DFT results

1. ordered WS0.5Se1.5 (space group No. 156), +0.75% uniaxial strain along [1-100]: rVV10 calculated band gap 0.84 eV